Simulation summary

* TaVO5 (tantalum vanadium oxide) [P-1]: SCAN+rVV10 (remark: doubtful: it includes the strain energy of another functional's geometry) formation energy from the elements -2.8 eV per atom
* K2OsBr6 (potassium osmium bromide) [C2/m]: TM (remark: doubtful: it includes the strain energy of another functional's geometry) formation energy from the elements -1.1 eV per atom
* Ag2AsBi3Cu2Sr4 [Imm2]: PET-OMat-S (machine-learned potential) formation energy from the elements -0.6 eV per atom
* ordered Ga0.6Al0.4P0.2Sb0.8 [R3m]: r2SCAN+SOC (remark: doubtful: it includes the strain energy of another functional's geometry) formation energy from the elements -0.2 eV per atom
* ordered CSi0.5Ge2.5 [Pm]: r2SCAN meta-GGA formation energy from the elements 0.4 eV per atom
* In3Ir2RhTiZr2 [Amm2]: rMS-RPBEl (remark: doubtful: it includes the strain energy of another functional's geometry) formation energy from the elements -0.6 eV per atom
* CaCu3Ge3O12Si [R-3]: DFT-LDA (remark: doubtful: it includes the strain energy of another functional's geometry) formation energy from the elements -2.0 eV per atom
* ScZrTi2P2 (scandium zirconium titanium phosphide) [I4mm]: N12 (remark: doubtful: it includes the strain energy of another functional's geometry) formation energy from the elements -1.3 eV per atom
* intermetallic ZrTi2MoZn2 [Cmmm]: AM05 formation energy from the elements -0.2 eV per atom
* Ti2Nb2GaC3 (titanium niobium gallium carbide) [P63/mmc]: r2SCAN meta-GGA formation energy from the elements -0.8 eV per atom
* Sr2Sn3O8 (strontium tin oxide) [C2/m]: DFT-LDA (remark: doubtful: it includes the strain energy of another functional's geometry) formation energy from the elements -2.5 eV per atom
* In2Po5 [C2/m], sheet, 1 layer: rVV10 formation energy from the elements 0.1 eV per atom